DFT results

monoclinic LiAgSe2(010) surface (P2_1/c)
functional: r2SCAN+rVV10
surface energy σ: 0.39 J m-2

tetragonal NaCa3Mn4Sn4(001) surface (P4mm)
functional: r2SCAN
surface energy σ: 0.42 J m-2

orthorhombic Ag2InAlTe4(011) surface (P222_1)
functional: r2SCAN
surface energy σ: 0.30 J m-2

monoclinic BePO2N(010) surface (Cm)
functional: r2SCAN
surface energy σ: 2.05 J m-2